First-principles data

According to HSE06, the Sn_Al defect (6-fold site) in monoclinic Al2CaSiO6 (Cc) (site fraction 1/8) has a lattice constant a of 9.779 Å, a lattice constant b of 8.763 Å, a lattice constant c of 5.366 Å, a mean distance from the doped site to its 6 nearest neighbours of 2.216 Å and a change in volume per atom of 4.586 %. According to PBEsol, a two-dimensional crystal of Pt2TiHfSe8 has a lattice constant a of 6.239 Å, a lattice constant b of 6.954 Å and a height between the outermost atoms of 3.347 Å.